Calculated properties

ordered Al0.5Ga0.5Co (Fm-3m) by DFT (r2SCAN) => cell volume per atom 11.4 Å³/atom
Sn2PbSi5 (P-42m) by DFT-LDA => cell volume per atom 25.4 Å³/atom
ordered Hg0.75Zn0.25S0.25Te0.75 (R3m), biaxially strained by +2.4% in the (11-20) plane by DFT (r2SCAN) => cell volume per atom 31.9 Å³/atom
SnSiGe5C (Cm) by DFT (PBEsol) => cell volume per atom 20.4 Å³/atom
Sc2Ge (P63/mmc) by hybrid DFT (HSE06) => cell volume per atom 19.6 Å³/atom
InGa5NPSb4 (Pmm2) by hybrid DFT (HSE06) => cell volume per atom 24.6 Å³/atom
ordered Hf0.2Zr0.8S0.6Se1.4 (P3m1), +3% [11-20] uniaxial strain by CHGNet 0.3.0+D3(BJ) (machine-learned potential) => cell volume per atom 24.0 Å³/atom
Ni2AuGa (Fm-3m) by MACE-MPA-0 (machine-learned potential) => cell volume per atom 13.5 Å³/atom